Computed values

When an In atom (neighbours O at 2.08, 2.13, 2.14, 2.16 and 2.62 Å; nearest metal Zn at 3.02 Å; 2.49 Å from the defect) at interstitial H (charge +1; as a hydroxyl; nearest metals Zn at 2.3 Å, Zn at 2.4 Å, Zn at 2.4 Å, In at 2.5 Å and Zn at 2.6 Å) in a-InGaZnO (In:Ga:Zn = 1:1:4) is calculated with r2SCAN ΔSCF (remark: not checked against measurements; a learned potential made the glass; includes a lasting rearrangement of the glass; without the cell's charged background, about 0.2 eV higher per unit of positive charge), the In 3d BE shift vs. mean In BE of the defect-free film is 0.72 eV. When an In atom (neighbours O at 2.10, 2.20, 2.23, 2.24 and 2.41 Å; H at 1.80 Å; nearest metal Zn at 3.09 Å; 1.8 Å from the defect) at an O vacancy holding one H (charge -1; as H on metal; the missing O was bonded to 3 In and 1 Ga; nearest metals Ga at 1.5 Å, Zn at 1.9 Å, Ga at 2.2 Å, Zn at 3.2 Å and Ga at 3.3 Å) in InGaZnO4 with an amorphous structure is calculated with LAK ΔSCF on r2SCAN geometries (remark: not checked against measurements; a learned potential made the glass; metals trap two of the electrons, and in HSE06 such forms are almost never as stable as charge +1; without the cell's charged background, about 0.2 eV higher per unit of positive charge), the In 3d BE shift vs. mean In BE of the defect-free film is -0.28 eV. We ran HSE06 ΔSCF on r2SCAN geometries on an In atom (neighbours O at 2.00, 2.13, 2.25 and 2.32 Å; H at 1.80 and 2.36 Å; nearest metal Zn at 2.96 Å; 1.8 Å from the defect) at an O vacancy holding two H (charge 0; as two H on metals; the missing O was bonded to 4 In; nearest metals In at 2.1 Å, In at 2.2 Å, In at 2.2 Å, In at 2.3 Å and Zn at 3.5 Å) in amorphous oxide of In and Zn in the atomic ratio 1:1 (remark: not checked against measurements; a learned potential made the glass) and found that its In 3d BE shift vs. mean In BE of the defect-free film is 0.02 eV. We ran r2SCAN ΔSCF on an In atom (neighbours O at 2.08, 2.12, 2.13, 2.16 and 2.28 Å; nearest metal Ga at 3.09 Å; 2.58 Å from the defect) at interstitial H (charge +1; as a hydroxyl; nearest metals Ga at 2.4 Å, Zn at 2.6 Å, In at 2.6 Å, Ga at 2.7 Å and Zn at 2.9 Å) in a-InGaZnO (In:Ga:Zn = 1:3:2) (remark: not checked against measurements; a learned potential made the glass; without the cell's charged background, about 0.2 eV higher per unit of positive charge) and found that its In 3d BE shift vs. mean In BE of the defect-free film is 0.41 eV. We ran LAK ΔSCF on r2SCAN geometries on the nearest metal to an H on metal at an O vacancy holding two H (charge 0) in a-InGaZnO (In:Ga:Zn = 10:1:1) (remark: not checked against measurements; a learned potential made the glass) and found that its In 3d ⟨ΔEb⟩ over 7 In sites (zero at the mean In binding energy of the film without defects) is 0.01 eV, its lower end of the range of In 3d binding-energy shifts ΔEb at 7 In sites (zero at the In mean of the film without defects) is -0.28 eV, its In 3d core-level binding energy shift relative to the In average in the defect-free film (maximum over 7 sites where the atom is In) is 0.33 eV and its 1σ width of the In 3d core-level shift (CLS) distribution for the 7 sites where that species is In is 0.25 eV. When an In atom (neighbours O at 2.05, 2.15, 2.26, 2.40 and 2.64 Å; H at 1.72 Å; nearest metal Ga at 3.20 Å; 1.72 Å from the defect) at interstitial H (charge -1; as H on metal; nearest metals In at 1.7 Å, Ga at 2.5 Å, Ga at 2.6 Å, Ga at 3.3 Å and Ga at 3.3 Å) in amorphous In-Ga-Zn oxide (In:Ga:Zn = 2:2:1) is calculated with HSE06 ΔSCF on r2SCAN geometries (remark: not checked against measurements; a learned potential made the glass; the structure isn't a minimum in HSE06; usually not the lowest form at this charge; without the cell's charged background, about 0.2 eV higher per unit of positive charge), the In 3d BE shift vs. mean In BE of the defect-free film is -0.08 eV. When an In atom (neighbours O at 2.03, 2.12, 2.26 and 2.27 Å; H at 1.74 Å; nearest metal In at 3.15 Å; 1.74 Å from the defect) at an O vacancy holding two H (charge 0; as two H on metals; the missing O was bonded to 4 In; nearest metals In at 2.1 Å, In at 2.4 Å, In at 2.7 Å, In at 2.8 Å and In at 3.5 Å) in In2O3 with an amorphous structure is calculated with HSE06 ΔSCF on r2SCAN geometries (remark: not checked against measurements; a learned potential made the glass; includes a lasting rearrangement of the glass), the In 3d BE shift vs. mean In BE of the defect-free film is 0.36 eV. We ran r2SCAN ΔSCF on an In atom (neighbours O at 2.09, 2.09, 2.10, 2.13 and 2.15 Å; nearest metal Ga at 3.20 Å; 2.33 Å from the defect) at an O vacancy (charge +2; the missing O was bonded to 3 In and 1 Ga; nearest metals Ga at 2.0 Å, In at 2.3 Å, In at 2.5 Å, In at 2.7 Å and In at 3.3 Å) in amorphous oxide of In and Ga in the atomic ratio 1:1 (remark: not checked against measurements; a learned potential made the glass; without the cell's charged background, about 0.2 eV higher per unit of positive charge) and found that its In 3d BE shift vs. mean In BE of the defect-free film is -0.03 eV. We ran PBEsol ΔSCF on HSE06 geometries on an In atom (bonded to 3 O at 2.04 to 2.13 Å and 1 N at 2.31 Å; bonded to the added N; 5.9 Å into the amorphous InGa3Zn2O8 from the interface) at an O vacancy with added N (charge +1; 6.7 Å into the amorphous InGa3Zn2O8 from the interface) in a stack of all-amorphous HfO2-on-InGa3Zn2O8 stack (remark: atoms' shifts narrowly missed their lab check; one small model of the interface; includes a wider rearrangement of the stack) and found that its ΔEB(In 3d) relative to the same atom in the defect-free system is 0.05 eV, its initial-state contribution to the In 3d core-level shift relative to the same atom without the defect is 0.15 eV and its In 3d ΔBE, final-state part (with defect minus without, same atom) is -0.10 eV. When an In atom (neighbours O at 2.06, 2.09, 2.12, 2.17 and 2.37 Å; nearest metal Zn at 2.86 Å; 3.92 Å from the defect) at an O vacancy (charge +2; the missing O was bonded to 1 In and 2 Ga; nearest metals In at 1.8 Å, Ga at 1.9 Å, Ga at 2.2 Å, Ga at 3.5 Å and Zn at 3.7 Å) in a-InGaZnO (In:Ga:Zn = 1:2:1) is calculated with LAK ΔSCF on r2SCAN geometries (remark: not checked against measurements; a learned potential made the glass; includes a lasting rearrangement of the glass; without the cell's charged background, about 0.2 eV higher per unit of positive charge), the In 3d BE shift vs. mean In BE of the defect-free film is -0.13 eV. We ran LAK ΔSCF on r2SCAN geometries on a metal with a share of the trapped electrons at an O vacancy (charge 0) in amorphous oxide of In and Ga in the atomic ratio 2:1 (remark: not checked against measurements; a learned potential made the glass; some sites may ionize in a larger cell; some sites include a lasting rearrangement of the glass) and found that its In 3d ⟨ΔEb⟩ over 10 In sites (zero at the mean In binding energy of the film without defects) is -0.42 eV, its lower end of the range of In 3d binding-energy shifts ΔEb at 10 In sites (zero at the In mean of the film without defects) is -0.80 eV, its In 3d core-level binding energy shift relative to the In average in the defect-free film (maximum over 10 sites where the atom is In) is -0.01 eV, its 1σ width of the In 3d core-level shift (CLS) distribution for the 10 sites where that species is In is 0.27 eV, its site-averaged In 3d CLS in 4-fold oxygen coordination (5 sites, site BE minus mean In BE in the defect-free film) is -0.47 eV and its site-averaged In 3d CLS in 5-fold oxygen coordination (4 sites, site BE minus mean In BE in the defect-free film) is -0.42 eV. When an In atom (neighbours O at 2.03, 2.12, 2.25, 2.26 and 2.59 Å; H at 1.96 Å; nearest metal Ga at 2.95 Å; 1.96 Å from the defect) at an O vacancy holding two H (charge +2; as one H on metal and a hydroxyl; the missing O was bonded to 2 In and 1 Zn; nearest metals In at 2.0 Å, In at 2.1 Å, Zn at 2.3 Å, In at 3.2 Å and Zn at 3.3 Å) in amorphous In-Ga-Zn oxide (In:Ga:Zn = 5:1:3) is calculated with LAK ΔSCF on r2SCAN geometries (remark: not checked against measurements; a learned potential made the glass; without the cell's charged background, about 0.2 eV higher per unit of positive charge), the In 3d BE shift vs. mean In BE of the defect-free film is 0.74 eV. When the nearest metal to an H on metal at an O vacancy holding two H (charge 0) in a-InGaZnO (In:Ga:Zn = 1:1:2) is calculated with HSE06 ΔSCF on r2SCAN geometries (remark: not checked against measurements; a learned potential made the glass; some sites include a lasting rearrangement of the glass), the In 3d ⟨ΔEb⟩ over 5 In sites (zero at the mean In binding energy of the film without defects) is 0.30 eV, the lower end of the range of In 3d binding-energy shifts ΔEb at 5 In sites (zero at the In mean of the film without defects) is 0.12 eV, the In 3d core-level binding energy shift relative to the In average in the defect-free film (maximum over 5 sites where the atom is In) is 0.67 eV, the 1σ width of the In 3d core-level shift (CLS) distribution for the 5 sites where that species is In is 0.22 eV, the Zn 2p ⟨ΔEb⟩ over 4 Zn sites (zero at the mean Zn binding energy of the film without defects) is 0.02 eV and the lower end of the range of Zn 2p binding-energy shifts ΔEb at 4 Zn sites (zero at the Zn mean of the film without defects) is -0.57 eV. We ran LAK ΔSCF on r2SCAN geometries on an In atom (with a share of the trapped electrons; neighbours O at 2.17, 2.18 and 2.44 Å; H at 2.10 Å; nearest metal In at 3.03 Å; 1.89 Å from the defect) at an O vacancy holding one H (charge -1; as H on metal; the missing O was bonded to 2 In and 1 Ga; nearest metals In at 1.9 Å, Ga at 2.1 Å, In at 2.3 Å, Zn at 2.7 Å and Zn at 3.2 Å) in amorphous In-Ga-Zn oxide (In:Ga:Zn = 2:1:1) (remark: not checked against measurements; a learned potential made the glass; it may ionize in a larger cell; metals trap two of the electrons, and in HSE06 such forms are almost never as stable as charge +1; without the cell's charged background, about 0.2 eV higher per unit of positive charge) and found that its In 3d BE shift vs. mean In BE of the defect-free film is -0.42 eV. When an In atom (neighbours O at 2.05, 2.12, 2.16, 2.18 and 2.23 Å; nearest metal Ga at 2.99 Å) in amorphous In-Ga oxide (In:Ga = 3:1) (defect-free, quenched sample 1) is calculated with r2SCAN ΔSCF (remark: not checked against measurements; a learned potential made the glass), the In 3d BE shift vs. mean In BE of the defect-free film is 0.16 eV. We ran HSE06 ΔSCF on r2SCAN geometries on an In atom (with a share of the trapped electrons; neighbours O at 2.14, 2.15, 2.19, 2.25 and 2.41 Å; nearest metal In at 2.85 Å; 1.7 Å from the defect) at an O vacancy (charge 0; the missing O was bonded to 2 In, 1 Ga and 1 Zn; nearest metals In at 1.5 Å, In at 1.7 Å, Ga at 2.3 Å, Zn at 2.9 Å and Ga at 3.4 Å) in a-InGaZnO (In:Ga:Zn = 3:1:2) (remark: not checked against measurements; a learned potential made the glass; includes a lasting rearrangement of the glass) and found that its In 3d BE shift vs. mean In BE of the defect-free film is -0.35 eV.